DFT results

r2SCAN+D3(BJ) gives ordered WVS2.5Te1.5 (Pm) (-0.75% biaxial strain in the (100) plane) a density of states within about 0.4 eV of the Fermi level of 0.504 states/eV per atom, an energy relative to the unstrained cell of 0.891 meV/atom and a mean in-plane stress, positive in tension of -0.796 GPa.
r2SCAN predicts that Nb7Sn (I4/mmm) has an elastic constant C33 of 225.5 GPa, an elastic constant C44 of 35.06 GPa, a Poisson's ratio (Hill average) of 0.382, a longitudinal speed of sound in a polycrystal of 5.102 km/s, a transverse speed of sound in a polycrystal of 2.233 km/s and an elastic Debye temperature of 283.9 K.